Computed values

We ran AM05 on Ag3Sb11 (space group Cm) and found that its calculated minimum direct band gap is 0.534 eV.
When calcium hexafluoroplumbate (CaPbF6) (space group R-3) is calculated with r2SCAN (remark: without LO-TO splitting), the highest optical phonon frequency at Γ is 525 1/cm.
When ordered Ti0.75Zr0.25Ru (space group Pmmm) is calculated with LDA, the ΔEf is -0.69 eV/atom.
When MnAu2 (space group Immm) (on the lattice of MnPt2) is calculated with PBEsol, the lowest zone-center optical phonon frequency (negative if imaginary) is 109.0 1/cm.
When Zn2Ag2TeO6 (space group C2/m) is calculated with OFR2, the calculated energy gap is 0.66 eV.
When lanthanum disilicate (La2Si2O7) (space group C2/m) (on the lattice of La2Ti2O7) is calculated with vdW-DF3-opt2, the calculated energy gap is 4.04 eV.
We ran HSE06 on Al6P4AsSb (space group P3m1) and found that its me* is 0.36 mₑ.
When PbGa2Br6 (space group R3) is calculated with LDA (remark: without LO-TO splitting), the highest optical phonon frequency at Γ is 316 1/cm.
We ran r2SCAN on Al5Ti2 (space group C2/m) and found that its electrical resistivity at 300 K is 34.8 μΩ-cm.
We ran rigid-ion Morse (force field) on Ti2Mg2SrO7 (space group Imm2) (at 4 GPa) (remark: doubtful) and found that its atomic volume is 10.9 Å³ per atom.
When Ag4PdSr (space group P-6m2) is calculated with r2SCAN, the atomic volume is 20.8 Å³ per atom.
We ran r2SCAN on ScLaRb2S4 (space group P2/m) and found that its hole eff. mass (directional harmonic avg.) is 0.687 mₑ.